Calculations on the band of the As-H stretch of AsH2 bonded to Si (the higher in wavenumber of 2 such; one mode per cell) at the reacting site after the step AsH3(g) → AsH2* + H* (at the two atoms of one dimer (bare Si and bare Ge)) on Si(001)-2×1 surface without adsorbates (slab model with a cell area of 2.4 nm²) with rev-vdW-DF2 (remark: the product may have lower forms) yield a mean length of the bonds involved in the stretch of 1.540 Å. With r2SCAN+rVV10, we obtain for the band of the symmetric N-H stretch of NH2 bonded to Hf and N (one mode per cell) at the reacting site after the step O-HfCl3* + N2H4 → O-HfCl2(NHNH2)* + HCl (earlier: HfCl4 binds at O-H and loses Cl as HCl) on (101) surface of α-cristobalite SiO2 with 4.9 Q³ silanols/nm² (slab model with a cell area of 1.6 nm²) (remark: the product may have lower forms) a mean length of the bonds involved in the stretch of 1.015 Å and a Cartesian spring constant between the bonded atoms along the internuclear axis of 40.3 eV/Å².